Computed values

* an isolated pair of neutral Mg and Lu atoms, lowest electronic state found, head-on collision, by centre-of-mass energy: scalar-relativistic r2SCAN (remark: not checked against measurements) r_min(E = 1 eV) 2.371 Å, r_min(E = 3 eV) 2.041 Å, r_min(E = 10 eV) 1.646 Å, r_min(E = 30 eV) 1.325 Å, r_min(E = 100 eV) 1.011 Å, r_min(E = 300 eV) 0.752 Å
* calcium–iron neutral-atom pair in isolation, lowest-energy state found, zero impact parameter, as a function of c.m. collision energy: scalar-relativistic PBE0 (remark: not checked against measurements) r_min(E = 1 eV) 2.011 Å, r_min(E = 3 eV) 1.631 Å, r_min(E = 10 eV) 1.370 Å, r_min(E = 30 eV) 1.144 Å, r_min(E = 100 eV) 0.894 Å, r_min(E = 300 eV) 0.692 Å
* phosphorus–nickel neutral-atom pair in isolation, lowest-energy state found, zero impact parameter, as a function of c.m. collision energy: scalar-relativistic Hartree-Fock (remark: not checked against measurements) r_min(E = 3 eV) 1.759 Å, r_min(E = 10 eV) 1.442 Å, r_min(E = 30 eV) 1.146 Å, r_min(E = 100 eV) 0.884 Å, r_min(E = 300 eV) 0.684 Å, r_min(E = 1000 eV) 0.4664 Å
* indium–iridium neutral-atom pair in isolation, lowest-energy state found, zero impact parameter, as a function of c.m. collision energy: scalar-relativistic Hartree-Fock (remark: not checked against measurements) r_min(E = 300 eV) 0.998 Å, r_min(E = 1000 eV) 0.749 Å, r_min(E = 3000 eV) 0.552 Å
* sodium–rhodium neutral-atom pair in isolation, lowest-energy state found, zero impact parameter, as a function of c.m. collision energy: scalar-relativistic MP2 (remark: not checked against measurements) r_min(E = 1 eV) 1.909 Å, r_min(E = 3 eV) 1.722 Å, r_min(E = 10 eV) 1.445 Å, r_min(E = 30 eV) 1.211 Å, r_min(E = 100 eV) 0.953 Å, r_min(E = 300 eV) 0.713 Å
* rubidium–cadmium neutral-atom pair in isolation, lowest-energy state found, zero impact parameter, as a function of c.m. collision energy: scalar-relativistic r2SCAN (remark: not checked against measurements) r_min(E = 1000 eV) 0.677 Å, r_min(E = 3000 eV) 0.4771 Å
* cesium–bismuth neutral-atom pair in isolation, lowest-energy state found, zero impact parameter, as a function of c.m. collision energy: scalar-relativistic Hartree-Fock (remark: not checked against measurements) r_min(E = 300 eV) 1.078 Å, r_min(E = 1000 eV) 0.803 Å, r_min(E = 3000 eV) 0.585 Å
* chromium–lead neutral-atom pair in isolation, lowest-energy state found, zero impact parameter, as a function of c.m. collision energy: scalar-relativistic Hartree-Fock (remark: not checked against measurements) r_min(E = 300 eV) 0.900 Å, r_min(E = 1000 eV) 0.658 Å, r_min(E = 3000 eV) 0.4734 Å
* sodium–tantalum neutral-atom pair in isolation, lowest-energy state found, zero impact parameter, as a function of c.m. collision energy: scalar-relativistic PBE0 (remark: not checked against measurements; lacks spin-orbit coupling, which matters here) r_min(E = 1 eV) 2.150 Å, r_min(E = 3 eV) 1.899 Å, r_min(E = 10 eV) 1.553 Å, r_min(E = 30 eV) 1.276 Å, r_min(E = 100 eV) 0.981 Å
* copper–rhodium neutral-atom pair in isolation, lowest-energy state found, zero impact parameter, as a function of c.m. collision energy: scalar-relativistic Hartree-Fock (remark: not checked against measurements) r_min(E = 1000 eV) 0.608 Å, r_min(E = 3000 eV) 0.437 Å
* sulfur–calcium neutral-atom pair in isolation, lowest-energy state found, zero impact parameter, as a function of c.m. collision energy: scalar-relativistic ωB97M-V (remark: not checked against measurements) r_min(E = 1000 eV) 0.4495 Å, r_min(E = 3000 eV) 0.2909 Å
* an isolated pair of neutral P and Ru atoms, lowest electronic state found, head-on collision, by centre-of-mass energy: scalar-relativistic PBE0 (remark: not checked against measurements) r_min(E = 1 eV) 1.618 Å, r_min(E = 3 eV) 1.552 Å, r_min(E = 10 eV) 1.417 Å, r_min(E = 30 eV) 1.234 Å, r_min(E = 100 eV) 0.999 Å, r_min(E = 300 eV) 0.774 Å
* hydrogen–niobium neutral-atom pair in isolation, lowest-energy state found, zero impact parameter, as a function of c.m. collision energy: scalar-relativistic CCSD(T) (remark: not checked against measurements) r_min(E = 1 eV) 1.205 Å, r_min(E = 3 eV) 1.120 Å, r_min(E = 10 eV) 0.948 Å, r_min(E = 30 eV) 0.742 Å, r_min(E = 100 eV) 0.519 Å, r_min(E = 300 eV) 0.3343 Å
* selenium–ruthenium neutral-atom pair in isolation, lowest-energy state found, zero impact parameter, as a function of c.m. collision energy: scalar-relativistic ωB97M-V (remark: not checked against measurements) r_min(E = 1 eV) 1.756 Å, r_min(E = 3 eV) 1.688 Å, r_min(E = 10 eV) 1.544 Å, r_min(E = 30 eV) 1.355 Å, r_min(E = 100 eV) 1.113 Å, r_min(E = 300 eV) 0.878 Å
* an isolated pair of neutral Be and Ga atoms, lowest electronic state found, head-on collision, by centre-of-mass energy: scalar-relativistic LDA (remark: not checked against measurements) r_min(E = 1 eV) 1.666 Å, r_min(E = 3 eV) 1.494 Å, r_min(E = 10 eV) 1.234 Å, r_min(E = 30 eV) 0.955 Å, r_min(E = 100 eV) 0.688 Å, r_min(E = 300 eV) 0.4903 Å
* carbon–argon neutral-atom pair in isolation, lowest-energy state found, zero impact parameter, as a function of c.m. collision energy: scalar-relativistic LDA (remark: not checked against measurements) r_min(E = 1 eV) 1.581 Å, r_min(E = 3 eV) 1.397 Å, r_min(E = 10 eV) 1.170 Å, r_min(E = 30 eV) 0.964 Å, r_min(E = 100 eV) 0.737 Å, r_min(E = 300 eV) 0.507 Å